| crystal | system | functional | remark | result |
|---|---|---|---|---|
| amorphous Ga-Zn oxide (Ga:Zn = 1:5) | O atom (bonded to 1 Ga and 3 Zn; 3.81 Å from the defect) at interstitial H (charge +1; as a hydroxyl; nearest metals Zn at 2.5 Å, Ga at 2.5 Å, Zn at 2.5 Å, Zn at 2.6 Å and Zn at 2.7 Å) | LAK on r²SCAN geometries | such values missed their lab check; a learned potential made the glass | oxygen-17 quadrupolar coupling C_Q -2.74 MHz |
| amorphous mixed oxide of indium, gallium and zinc in the atomic proportions 1:4:1 | O atom (bonded to 2 Ga and 2 Zn; to 1 Ga and 2 Zn without the defect; 3.75 Å from the defect) at an O vacancy holding one H (charge +1; as H on metal; the missing O was bonded to 1 In, 1 Ga and 1 Zn; nearest metals Ga at 2.1 Å, Zn at 2.1 Å, In at 2.7 Å, Ga at 2.7 Å and Zn at 3.1 Å) | LAK on r²SCAN geometries | such values missed their lab check; a learned potential made the glass; the sign means little, as η is near 1 | oxygen-17 quadrupolar coupling C_Q -2.84 MHz |
| amorphous In-Zn oxide (In:Zn = 5:1) | O atom (bonded to 4 In at 2.13 to 2.32 Å), defect-free, quenched sample 5 | r²SCAN with semicore states | such values missed their lab check; a learned potential made the glass | oxygen-17 quadrupolar coupling C_Q -3.36 MHz |
| a-InZnO (In:Zn = 1:5) | O atom (bonded to 1 In and 4 Zn; 3.61 Å from the defect) at an O vacancy (charge 0; the missing O was bonded to 2 In and 2 Zn; nearest metals In at 1.2 Å, Zn at 2.0 Å, In at 2.5 Å, Zn at 2.7 Å and Zn at 3.6 Å) | LAK on r²SCAN geometries | such values missed their lab check; a learned potential made the glass | oxygen-17 quadrupolar coupling C_Q 2.69 MHz |
| amorphous mixed oxide of indium, gallium and zinc in the atomic proportions 2:1:2 | O atom (bonded to 1 In, 1 Ga and 2 Zn; to 1 In and 2 Zn without the defect; 3.12 Å from the defect) at interstitial H (charge +1; as a hydroxyl; nearest metals Zn at 2.5 Å, Zn at 2.6 Å, In at 2.8 Å, In at 2.8 Å and In at 3.2 Å) | HSE06 on r²SCAN geometries | such values missed their lab check; a learned potential made the glass; includes a lasting rearrangement of the glass | oxygen-17 quadrupolar coupling C_Q -2.87 MHz |
| amorphous mixed oxide of indium, gallium and zinc in the atomic proportions 2:3:1 | O atom (bonded to 2 In and 2 Ga; 2.71 Å from the defect) at an O vacancy holding two H (charge 0; as two H on metals; the missing O was bonded to 2 In and 2 Ga; nearest metals Ga at 2.2 Å, In at 2.3 Å, In at 2.4 Å, Ga at 2.5 Å and In at 3.4 Å) | LAK on r²SCAN geometries | such values missed their lab check; a learned potential made the glass; the sign means little, as η is near 1 | oxygen-17 quadrupolar coupling C_Q -2.69 MHz |
| amorphous In-Ga oxide (In:Ga = 2:1) | O atom (bonded to 2 In and 1 Ga; to 2 In and 2 Ga without the defect; 2.49 Å from the defect) at interstitial H (charge -1; as H on metal; nearest metals Ga at 1.6 Å, In at 2.3 Å, In at 2.9 Å, In at 3.5 Å and In at 3.6 Å) | LAK on r²SCAN geometries | such values missed their lab check; a learned potential made the glass; usually not the lowest form at this charge; includes a lasting rearrangement of the glass | oxygen-17 quadrupolar coupling C_Q 4.35 MHz |
| Ga₂O₃ with an amorphous structure | O atom (bonded to 3 Ga; 2.35 Å from the defect) at an O vacancy with one H 2.6 Å away (charge -1; as H on metal; the missing O was bonded to 4 Ga; the metals nearest to the vacant site are Ga at 1.5 Å, Ga at 1.8 Å, Ga at 2.3 Å, Ga at 2.3 Å and Ga at 3.3 Å) | HSE06 on r²SCAN geometries | such values missed their lab check; a learned potential made the glass; metals trap two of the electrons | oxygen-17 quadrupolar coupling C_Q -4.68 MHz |
| a-GaZnO (Ga:Zn = 2:1) | O atom (bonded to 3 Ga; 2.97 Å from the defect) at an O vacancy holding one H (charge -1; as H on metal; the missing O was bonded to 2 Ga and 1 Zn; nearest metals Ga at 1.8 Å, Ga at 1.9 Å, Ga at 3.1 Å, Ga at 3.1 Å and Zn at 3.3 Å) | HSE06 on r²SCAN geometries | such values missed their lab check; a learned potential made the glass; metals trap two of the electrons | oxygen-17 quadrupolar coupling C_Q -4.42 MHz |
| amorphous In-Ga oxide (In:Ga = 1:5) | O atom (bonded to 3 Ga; 3.53 Å from the defect) at interstitial H (charge -1; as H on metal; nearest metals Ga at 1.5 Å, Ga at 2.7 Å, Ga at 2.8 Å, Ga at 2.9 Å and Ga at 3.1 Å) | LAK on r²SCAN geometries | such values missed their lab check; a learned potential made the glass; usually not the lowest form at this charge | oxygen-17 quadrupolar coupling C_Q 4.74 MHz |
| amorphous In-Ga-Zn oxide (In:Ga:Zn = 3:2:1) | O atom (bonded to 2 In and 2 Ga; 3.63 Å from the defect) at interstitial H (charge -1; as a hydroxyl; nearest metals Ga at 2.4 Å, Ga at 2.5 Å, Zn at 2.5 Å, In at 2.7 Å and In at 2.7 Å) | HSE06 on r²SCAN geometries | such values missed their lab check; a learned potential made the glass; it may ionize in a larger cell; metals trap two of the electrons, and in HSE06 such forms are almost never as stable as charge +1 | oxygen-17 quadrupolar coupling C_Q -2.48 MHz |
| InGaZnO₄ with an amorphous structure | O atom (bonded to 1 In, 1 Ga and 2 Zn; 2.92 Å from the defect) at an O vacancy with one H 4.2 Å away (charge -1; as H on metal; the missing O was bonded to 2 In, 1 Ga and 1 Zn; the metals nearest to the vacant site are In at 1.6 Å, In at 2.0 Å, Zn at 2.2 Å, Ga at 3.3 Å and Ga at 3.4 Å) | DFT (r2SCAN) | such values missed their lab check; a learned potential made the glass; metals trap two of the electrons, and in HSE06 such forms are almost never as stable as charge +1 | oxygen-17 quadrupolar coupling C_Q 2.07 MHz; η_Q 0.53 |
| a-InZnO (In:Zn = 2:1) | O atom (bonded to 4 In at 2.13 to 2.42 Å), quenched sample no. 8, free of defects | r²SCAN with semicore states | such values missed their lab check; a learned potential made the glass | oxygen-17 quadrupolar coupling C_Q 1.87 MHz |
| amorphous In-Ga-Zn oxide (In:Ga:Zn = 1:2:1) | O atom (neighbours Ga at 1.85 Å (which has 4 O), Ga at 1.87 Å (4 O), Zn at 1.94 Å (3 O); 2.62 Å from the defect) at an O vacancy (charge 0; the missing O was bonded to 2 In, 1 Ga and 1 Zn; nearest metals Zn at 1.7 Å, In at 2.1 Å, In at 2.1 Å, Ga at 2.5 Å and In at 3.3 Å) | LAK on r²SCAN geometries | such values missed their lab check; a learned potential made the glass; the sign means little, as η is near 1 | oxygen-17 quadrupolar coupling C_Q -4.20 MHz; η_Q 0.98 |
| amorphous mixed oxide of indium, gallium and zinc in the atomic proportions 4:1:1 | O atom (of a hydroxyl; neighbours In at 2.09 Å (which has 6 O), In at 2.19 Å (5 O); H at 0.976 Å; 0.98 Å from the defect) at interstitial H (charge +1; as a hydroxyl; nearest metals Zn at 2.5 Å, In at 2.6 Å, In at 2.6 Å, In at 3.3 Å and Zn at 3.4 Å) | DFT (r2SCAN) | such values missed their lab check; a learned potential made the glass; the sign means little, as η is near 1 | oxygen-17 quadrupolar coupling C_Q -6.48 MHz; η_Q 0.97 |
| amorphous In-Ga-Zn oxide (In:Ga:Zn = 2:1:3) | O atom (bonded to 4 Zn; 2.43 Å from the defect) at an O vacancy holding two H (charge 0; as two H on metals; the missing O was bonded to 2 In and 2 Zn; nearest metals In at 2.2 Å, In at 2.2 Å, Zn at 2.4 Å, Zn at 3.1 Å and Zn at 3.1 Å) | HSE06 on r²SCAN geometries | such values missed their lab check; a learned potential made the glass | oxygen-17 quadrupolar coupling C_Q 2.70 MHz |